DFT results

Calculations on the elementary step Mo((CH3)3CN)2(N(CH3)2)2(ads) → Mo((CH3)3CN)2(CH3NCH2)(N(CH3)2)(ads) + H(ads) on CO-precovered Mo(110) (4.6 CO nm⁻²) (1.75 nm² cell) with rev-vdW-DF2 (remark: this method missed its lab check on clean surfaces' barriers) yield an Ea from the adsorbed reactant of 0.44 eV and a ΔΔE_TS (covered − clean, each vs. gas phase) of 0.01 eV.
Calculations on NO* on Rh(111) with C5H5 preadsorbed at 1.9 nm⁻² (1.57 nm² cell) with optB88-vdW//rev-vdW-DF2 (remark: the same calculation in rev-vdW-DF2 missed its lab check on clean surfaces; the clean surface's cell may differ in width) yield a change in adsorbate binding energy from the clean surface (positive = weakened, negative = strengthened) of -0.12 eV.